DFT results

Within DD-PBE0 on HSE06 geometries, the Ge-Ca pair (GeAl–CaAl) in wurtzite AlN (charge -1, spin 1/2, about C1 symmetry, nucleus: N with 3 Al at 1.87 to 1.89 Å and 1 Ge at 2.01 Å, 2.01 Å from the atom with the most spin) (remark: this charge is never the stable one) is found to have a ¹⁴N isotropic hyperfine coupling constant of 66.4 MHz, a ¹⁴N dipolar HFCC A_dip (A∥ = A_iso + 2A_dip) of 5.13 MHz, a ¹⁴N NQCC of 1.46 MHz and a Voronoi spin population of the atom of 0.122 electrons.